Formula; Space group; Case; Theory; Remark; Calculated band gap [eV]
Co2Cu3; R-3m; -; HSEsol; -; 0.00
Pb2Zn3STe4; R3m, no. 160; -; HSE06; -; 0.90
TaW4Cr4; I4/mmm, no. 139; at 9 GPa; HSE06; -; 0.00
In3Al2P3As2; R3m, no. 160; -; PBEsol+D3(BJ); -; 0.73
Mn6SiGeC2; I-42m, no. 121; -; HSE06; doubtful: it relaxed to a cell whose proportions differ from the given one's by over 8%; 0.00
V3Se2Te4; P3m1, no. 156; no spin; r²SCAN+D3(BJ); -; 0.00
In7Te; Fm-3m, no. 225; +0.75% uniaxial strain along [110]; HSE06; -; 0.00
CuO; Cmce, no. 64; +2.25% shear strain between [010] and [100]; r²SCAN+rVV10; -; 0.00
Ti2Pd2Co2ZnAl; P-4m2, no. 115; -; HSE06; -; 0.00
CdSiAsN; I2_12_12_1, no. 24; -; PBEsol; -; 0.00
ScAl2BN4; R3m, no. 160; -; HSE06; -; 3.97
MnAgIn2Te4; I-42m; +3% biaxial strain in the (001) plane; HSEsol; -; 0.00